First-principles data

KLi₂AuO₂ (Ama2, No. 40) | vdW-DF-C09 | electron effective mass: 1.14 m_0
KGaF₄ (I-4m2, No. 119) | DFT-r2SCAN | electron effective mass: 0.67 m_0
InGaSTe (Pmn2₁, No. 31), -1.5% strain applied along the [100] axis | revPBE+D3(BJ) (remark: doubtful) | electron effective mass: 0.25 m_0
monoclinic Ga₂S₃ | r²SCAN+rVV10 | electron effective mass: 0.26 m_0
SnPtS₄ (P3m1, No. 156) | DFT-PBE | electron effective mass: 0.55 m_0
NaLiAs₂Se₄ (Cm, No. 8) | DFT (LDA) | electron effective mass: 0.10 m_0
LaScO₃ (P3m1, No. 156) | DFT-PBEsol | electron effective mass: 1.02 m_0
WMoS₂Te₂ (Cm, No. 8), +1.5% equibiaxial strain in (100) | rev-vdW-DF2 | electron effective mass: 0.55 m_0
Pb₅STe₄ (I4/mmm, No. 139), (001) biaxial strain, ε∥ = +1.5%, ε⊥ = 0 | DFT-PBE | electron effective mass: 0.20 m_0
Sr2MnTeO6 (I4/m) | DFT-r2SCAN (remark: not the ground state) | electron effective mass: 0.55 m_0
Cd3SSe2 (Cm), -1% uniaxial strain along [001] | vdW-DF-C09 | electron effective mass: 0.08 m_0
CaHgF₄ (Cmmm, No. 65) | DFT-r2SCAN | electron effective mass: 0.61 m_0
SrCaTe₂ (P4/mmm, No. 123) | PBEsol+D3 (remark: doubtful) | electron effective mass: 0.33 m_0
GeZrO₄ (Pmmn, No. 59) | DFT-r2SCAN | electron effective mass: 0.31 m_0
LiNbO3-type ZnGeO₃ (R3c, No. 161) | PBE+D3 | electron effective mass: 0.19 m_0
CdMnS₂ (Cm, No. 8) | DFT (LDA) | electron effective mass: 0.23 m_0